Calculated properties

At the r²SCAN+rVV10 level, the reaction O-H* + Hf(NEtMe)4 → O-Hf(NEtMe)3* + HNEtMe (Hf(NEtMe)4 = tetrakis(ethylmethylamido)hafnium) at a full inhibitor layer of trimethoxy(propyl)silane (bound by Si(nPr)(OMe)3 + H* → SiC5H13O2* + CH4O; 2.5 per nm²), less one molecule per cell, on a-HfO2 with a surface OH coverage of 6.7 per nm² (1.19 nm² of surface per supercell) (remark: one patch of a glass that a learned potential made) shows a H–N distance of the forming or breaking bond in the activated complex of 1.38 Å, a Hf–O distance of the forming or breaking bond in the activated complex of 2.23 Å, an O–H distance of the forming or breaking bond in the activated complex of 1.17 Å and a Hf–N distance of the forming or breaking bond in the activated complex of 2.20 Å.

According to r²SCAN+rVV10, the reaction [C6H5N]H* + Mo(NtBu)2(NMe2)2 → [C6H5N]Mo(NtBu)2(NMe2)* + HNMe2 (Mo(NtBu)2(NMe2)2 = bis(tert-butylimido)bis(dimethylamido)molybdenum) at a full inhibitor layer of aniline (bound by aniline → C6H6N* + ½ H2; 4.5 per nm²), less one molecule per cell, on bare TiN(100) (1.78 nm² cell) (remark: an unconfirmed saddle) has a shorter reacting H-N distance at the transition state of 1.27 Å, a longer reacting H–N bond distance at the saddle point of 1.30 Å, a shorter reacting Mo-N distance at the transition state of 2.12 Å and a longer reacting Mo–N bond distance at the saddle point of 3.95 Å.

According to r²SCAN+rVV10, the reaction O-H* + HfCp(NMe2)3 → O-Hf(C5H5)(NMe2)2* + HNMe2 (HfCp(NMe2)3 = (cyclopentadienyl)tris(dimethylamido)hafnium) at a full inhibitor layer of 2,2,6,6-tetramethyl-3,5-heptanedione (enol) (bound by Hthd + OH* → C11H19O2* + H2O; 1.4 per nm²) on amorphous SiO2 with 4.1 OH per nm² (1.45 nm² cell) (remark: one patch of a glass that a learned potential made; the reference layer relaxed to a lower form; the slab has a lower form) has a H–N distance of the forming or breaking bond in the activated complex of 1.05 Å, a Hf–O distance of the forming or breaking bond in the activated complex of 3.00 Å, an O–H distance of the forming or breaking bond in the activated complex of 1.68 Å and a Hf–N distance of the forming or breaking bond in the activated complex of 2.26 Å.

According to r²SCAN+rVV10, the reaction [C4H3N]H* + Hf(NMe2)4 → [C4H3N]Hf(NMe2)3* + HNMe2 (Hf(NMe2)4 = tetrakis(dimethylamido)hafnium) at a full inhibitor layer of pyrrole (bound by pyrrole → C4H4N* + ½ H2; 4.7 per nm²), less one molecule per cell, on bare W(110) (1.48 nm² cell) has a shorter reacting H-N distance at the transition state of 1.30 Å, a longer reacting H–N bond distance at the saddle point of 1.30 Å, a shorter reacting Hf-N distance at the transition state of 2.18 Å and a longer reacting Hf–N bond distance at the saddle point of 3.89 Å.

At the r²SCAN+rVV10 level, the reaction O-H* + Hf(NMe2)4 → O-Hf(NMe2)3* + HNMe2 (Hf(NMe2)4 = tetrakis(dimethylamido)hafnium) at a full inhibitor layer of (dimethylamino)trimethylsilane (bound by SiMe3(NMe2) + H* → SiC3H9* + C2H7N; 3.9 per nm²), less one molecule per cell, on amorphous Ta2O5 with 4.7 OH per nm² (1.27 nm² cell) (remark: an unconfirmed saddle; one patch of a glass that a learned potential made; the slab has a lower form) shows a H–N distance of the forming or breaking bond in the activated complex of 1.03 Å, a Hf–O distance of the forming or breaking bond in the activated complex of 3.30 Å, an O–H distance of the forming or breaking bond in the activated complex of 1.86 Å and a Hf–N distance of the forming or breaking bond in the activated complex of 2.27 Å.

At the r²SCAN+rVV10 level, the reaction O-H* + Zr(NMe2)4 → O-Zr(NMe2)3* + HNMe2 (Zr(NMe2)4 = tetrakis(dimethylamido)zirconium) at a full inhibitor layer of acetic acid (bound by AcOH + OH* → C2H3O2* + H2O; 4.5 per nm²), less one molecule per cell, on hydroxylated m-ZrO2(-111) with 4.5 bridging OH/nm² (1.33 nm² of surface per supercell) (remark: an unconfirmed saddle) shows a H–N distance of the forming or breaking bond in the activated complex of 1.38 Å, a Zr–O distance of the forming or breaking bond in the activated complex of 3.76 Å, an O–H distance of the forming or breaking bond in the activated complex of 1.12 Å and a Zr–N distance of the forming or breaking bond in the activated complex of 2.16 Å.

At the r²SCAN+rVV10 level, the reaction [C6H5N]H* + Hf(NMe2)4 → [C6H5N]Hf(NMe2)3* + HNMe2 (Hf(NMe2)4 = tetrakis(dimethylamido)hafnium) at a full inhibitor layer of aniline (bound by aniline → C6H6N* + ½ H2; 2.0 per nm²), less one molecule per cell, on clean Co(0001) (1.47 nm² of surface per supercell) shows a shorter reacting H-N distance at the transition state of 1.21 Å, a longer reacting H–N bond distance at the saddle point of 1.42 Å, a shorter reacting Hf-N distance at the transition state of 2.29 Å and a longer reacting Hf–N bond distance at the saddle point of 2.44 Å.

At the r²SCAN+rVV10 level, the reaction O-H* + Hf(NMe2)4 → O-Hf(NMe2)3* + HNMe2 (Hf(NMe2)4 = tetrakis(dimethylamido)hafnium) at a full inhibitor layer of aniline (bound by aniline + OH* → C6H6N* + H2O; 4.3 per nm²), less one molecule per cell, on amorphous InGaZnO4 with 6.9 OH per nm² (1.16 nm² cell) (remark: one patch of a glass that a learned potential made; the slab has a lower form) shows a H–N distance of the forming or breaking bond in the activated complex of 1.39 Å, a Hf–O distance of the forming or breaking bond in the activated complex of 2.31 Å, an O–H distance of the forming or breaking bond in the activated complex of 1.16 Å and a Hf–N distance of the forming or breaking bond in the activated complex of 2.26 Å.

At the r²SCAN+rVV10 level, the reaction [C4H10O3Si]H* + Hf(NMe2)4 → [C4H10O3Si]Hf(NMe2)3* + HNMe2 (Hf(NMe2)4 = tetrakis(dimethylamido)hafnium) at a full inhibitor layer of butyltrihydroxysilane (bound by Si(nBu)(OH)3 + NH2* → SiC4H11O3* + NH3; 3.4 per nm²) on a-Si3N4 with 4.3 NH2/nm² and 4.3 NH/nm² (1.16 nm² of surface per supercell) (remark: one patch of a glass that a learned potential made; the slab has a lower form) shows a H–N distance of the forming or breaking bond in the activated complex of 1.32 Å, a Hf–O distance of the forming or breaking bond in the activated complex of 2.94 Å, an O–H distance of the forming or breaking bond in the activated complex of 1.19 Å and a Hf–N distance of the forming or breaking bond in the activated complex of 2.14 Å.

According to r²SCAN+rVV10, the reaction [C6H5N]H* + Hf(NMe2)4 → [C6H5N]Hf(NMe2)3* + HNMe2 (Hf(NMe2)4 = tetrakis(dimethylamido)hafnium) at a full inhibitor layer of aniline (bound by aniline + OH* → C6H6N* + H2O; 3.6 per nm²) on wurtzite CoO(0001) with 5.7 bridging OH per nm² (a model of cobalt's native oxide) (1.40 nm² cell) has a shorter reacting H-N distance at the transition state of 1.03 Å, a longer reacting H–N bond distance at the saddle point of 2.26 Å, a shorter reacting Hf-N distance at the transition state of 2.37 Å and a longer reacting Hf–N bond distance at the saddle point of 2.88 Å.

At the r²SCAN+rVV10 level, the reaction O-H* + Mo(NtBu)2(NMe2)2 → O-Mo(NtBu)2(NMe2)* + HNMe2 (Mo(NtBu)2(NMe2)2 = bis(tert-butylimido)bis(dimethylamido)molybdenum) at a full inhibitor layer of acetylacetone (enol) (bound by Hacac + OH* → C5H7O2* + H2O; 3.6 per nm²), less one molecule per cell, on a-Al2O3 with a surface OH coverage of 7.2 per nm² (1.11 nm² of surface per supercell) (remark: one patch of a glass that a learned potential made; the slab has a lower form) shows a H–N distance of the forming or breaking bond in the activated complex of 1.20 Å, a Mo–O distance of the forming or breaking bond in the activated complex of 2.31 Å, an O–H distance of the forming or breaking bond in the activated complex of 1.30 Å and a Mo–N distance of the forming or breaking bond in the activated complex of 2.15 Å.